Crystal, Space group, Case, Functional, Remark, Result
elemental silicon-I, -, "Cu interstitial, lowest-energy state along the hop path", r2SCAN, this method missed its lab check, "elastic dipole P at charge +1, Fermi level at the valence band maximum, with Pij = P δij (positive for expansion of the host) 3.3 eV"
B2 ruthenium monoaluminide, -, Ge atom occupying an Al lattice site, PBEsol, not checked against measurements, "principal value of the isotropic elastic dipole tensor, P (positive = expansive) 0.0 eV"
face-centered cubic iridium, -, substitutional Fe dopant, PBEsol, this method missed its lab check, "principal value of the isotropic elastic dipole tensor, P (positive = expansive) -6.0 eV"
zinc-blende GaAs, F-43m, "Si on As's site, in its lowest form at each charge", r2SCAN, -, "elastic dipole P at charge -1, Fermi level at the valence band maximum, with Pij = P δij (positive for expansion of the host) -0.5 eV"
B2 NiAl, Pm-3m, Mn on Ni's site, RPBE, not checked against measurements, "principal value of the isotropic elastic dipole tensor, P (positive = expansive) 0.7 eV"
fcc gold, -, substitutional vanadium dopant, RPBE, the same calculation in PBEsol missed its lab check, "principal value of the isotropic elastic dipole tensor, P (positive = expansive) -1.7 eV"
α-aluminium, -, substitutional Ni dopant, r2SCAN, the same calculation in PBEsol missed its lab check, "principal value of the isotropic elastic dipole tensor, P (positive = expansive) -5.3 eV"
rocksalt magnesia, -, "Y atom occupying a Mg lattice site, lowest-energy configuration for each charge state", HSE06, not checked against measurements, "elastic dipole P at charge +1, Fermi level at the valence band maximum, with Pij = P δij (positive for expansion of the host) 13.1 eV"
fcc copper, -, substitutional Sc dopant, PBEsol, this method missed its lab check, "principal value of the isotropic elastic dipole tensor, P (positive = expansive) 9.2 eV"
CaF2-type nickel disilicide, -, W atom occupying a Ni lattice site, r2SCAN, not checked against measurements, "principal value of the isotropic elastic dipole tensor, P (positive = expansive) 9.0 eV"
zincblende indium(III) phosphide, -, "As atom occupying an In lattice site, lowest-energy configuration for each charge state", HSE06, -, "elastic dipole P at charge +2, Fermi level at the valence band maximum, with Pij = P δij (positive for expansion of the host) -2.2 eV"
Nb, Im-3m, Pd on Nb's site, RPBE, the same calculation in PBEsol missed its lab check, "principal value of the isotropic elastic dipole tensor, P (positive = expansive) -3.7 eV"
diamond (carbon), -, "substitutional S dopant, lowest-energy configuration for each charge state", HSE06, -, "elastic dipole P at charge +2, Fermi level at the valence band maximum, with Pij = P δij (positive for expansion of the host) 22.1 eV"
metallic rhodium (Rh), "Fm3̄m, cubic", substitutional Li dopant, RPBE, the same calculation in PBEsol missed its lab check, "principal value of the isotropic elastic dipole tensor, P (positive = expansive) -2.5 eV"
zinc-blende SiGe, F-43m, "Co on Si's site, an ordered alloy, in its lowest form at each charge", DD-r2SCAN, not checked against measurements, "elastic dipole P at charge -2, Fermi level at the valence band maximum, with Pij = P δij (positive for expansion of the host) 0.4 eV"
bcc wolfram, -, substitutional Sb dopant, r2SCAN, the same calculation in PBEsol missed its lab check, "principal value of the isotropic elastic dipole tensor, P (positive = expansive) 6.9 eV"